Simulation summary

PW91 gives a N-on-O substitution (site 3 of 3) in SiO2 [Ima2, No. 46] (6.25% N) a computed largest spacing between adjacent energy levels near the Fermi level of 4.722 eV and a computed E_gap (HOMO-LUMO) of 0.862 eV. When undoped SiO2 (phase not stated) is measured, the band gap is 9.0 eV (300 K).
optB86b-vdW gives a free-standing 2D crystal of orthorhombic SnSe [Pnma, No. 62] (1 layer) a cleavage energy Ecl of 0.57 J m⁻².
PET-MAD-S 1.6+D3(BJ) (machine-learned potential) predicts that a free-standing 2D crystal of Mo2Se3Te [Pmc21, No. 26] (1 layer) has an enthalpy of formation of -0.54 eV atom⁻¹.
PBEsol predicts that the Pt-Cu compound PtCu2 [I4/mmm, No. 139] has an electronic density of states near the Fermi level (within about 0.2 eV) of 0.374 states/eV per atom and an avg. Fermi velocity vF of 7.935 10⁵ m/s.
r²SCAN+rVV10 predicts that an In-on-Pt substitution in C15 CaPt2 (1 in 16) has an electronic density of states near the Fermi level (within about 0.4 eV) of 0.512 states/eV per atom.
PBE predicts that the (100) surface plane of zirconium titanium nitride (Zr2Ti3N5) [C2/m, No. 12] (18.0 Å film) has a work function of 3.65 eV.
r2SCAN predicts that the (11-20) surface plane of Ga2AlPAs2 [P3m1, No. 156] (6.0 Å film) has an EA of 4.87 eV.
SevenNet-l3i5 (machine-learned potential) predicts that hafnium zirconium oxide (HfZrO4) [Pmmn, No. 59] has a V/N of 11.5 Å³ per atom.
r2SCAN gives potassium nickel selenide (KNi2Se2) [I4/mmm, No. 139] an electronic density of states near the Fermi level (within about 0.4 eV) of 1.016 states/eV per atom.
PBEsol gives a film, in (100) orientation, of Al5P3As2 (about 8 Å thick ({110} on the underlying cubic axes), with N for the outermost As) a computed band-gap energy of 1.22 eV.
PBE predicts that a neutral Hf vacancy (next to 2 C and 4 N) in Hf3ZrCN3 [I4mm] (32-atom cell) has an average outward movement of the atoms coordinating the defect site of 0.092 angstrom and a maximum host-atom displacement of 0.136 angstrom.
PW91 gives a film, in (110) orientation, of tantalum carbide (TaC) (about 10 Å thick) a work function of 4.08 eV.
PBE0@PBE gives Mo4Se5Te3 [P3m1, No. 156] a computed largest spacing between adjacent energy levels near the Fermi level of 1.490 eV and a computed E_gap (HOMO-LUMO) of 1.490 eV.
PBEsol gives a neutral Ge vacancy in quartz-type GeO2 (27-atom cell, Ge-rich) a ΔEf of 11.92 eV.
PBEsol gives an Y-on-Hf substitution in tetragonal HfO2 (under +0.75% of biaxial strain in the (001) plane, 1 in 8) a total spin magnetic moment of the cell of 0.931 Bohr magnetons and a maximum local spin moment of 0.047 Bohr magnetons.
PBEsol predicts that the (0001) surface plane of hcp Zn (12.4 Å film) has an electronic density of states near the Fermi level (within about 0.2 eV) of 0.226 states/eV per atom.